Simulation summary

## W2SeTe3 (P-6m2), P3m1 order with 15% unlike pairs
HSEsol results
remark: doubtful: it includes the strain energy of another functional's geometry
relative energy taking the P3m1 atomic ordering with 20% unlike-species pairs as zero: 2.290 meV per atom

## ScIn2AlO6 (R3)
vdW-DF-C09 results
ΔEf: -2.6 eV atom⁻¹

## Sn2Ge3Si3 (Cm)
MACE-MPA-0 (machine-learned potential) results
lowest zone-center optical phonon frequency (negative if imaginary): 59.32 1/cm

## Ru4GeSi3 (R3), +3.6% biaxial strain in the (11-20) plane
DFT (PBEsol) results
c: 8.550 Å
calculated density: 8.432 g/cc
mean distance to the closest neighbouring atom: 2.395 Å
distance from silicon to the closest atom in its first coordination shell: 2.364 Å
maximum distance from Si to its first-shell neighbors: 3.087 Å
out-of-plane strain ε⊥ for the (11-20) orientation: -2.445 %

## WMo (Cmmm)
DFT (PBEsol) results
remark: doubtful: it includes the strain energy of another functional's geometry
ΔE (vs. Cmme phase): -3.35 meV per atom

## W2SiGe3 (Cm)
revPBE results
remark: doubtful: it includes the strain energy of another functional's geometry
ΔEf: 0.4 eV atom⁻¹

## HfTa2C3 (P-3m1)
MACE-MPA-0 (machine-learned potential) results
atomic volume: 12 A^3/atom

## Rb2FCl (Pma2), -0.5% [100] uniaxial strain
DFT (PBE) results
a: 6.269 Å
b-axis lattice constant: 6.452 Å
c: 6.520 Å
calculated density: 2.838 g/cc
mean distance to the closest neighbouring atom: 2.852 Å
distance from chlorine to the closest atom in its first coordination shell: 3.152 Å